amorphous SiO2 with 4.1 OH per nm², O atom (in C3H9OSi; bonded to C and Si; accepting an H bond from O) of the adsorbed product of the step O-H* + SiMe3(OMe) → O-SiMe2(OMe)* + CH4, coverage 0.69 per nm² by r2SCAN on r2SCAN+rVV10 geometries (remark: one small patch, and a learned potential made the glass; the surface is metastable, as it has a lower form; the product may have lower forms) -> ground-state Bader charge of O -1.39 e, Bader charge of O with the core hole (hole charge included) -0.79 e, gain in QTAIM electron population of the adsorbate due to the core hole (exaggerates the charge transfer) 0.11
bare (-111) surface of monoclinic HfO2, surface O atom (bonded to 2 Hf, and to Mo of the adsorbate; 0.2 Å above the adsorbate-free surface's top heavy atom) beside reacted MoF6 (split into F5Mo (on Hf and O) and F (on Hf)), coverage = 0.76/nm2 by r2SCAN on r2SCAN+rVV10 geometries (remark: other products may be lower) -> ground-state Bader charge of O -1.03 e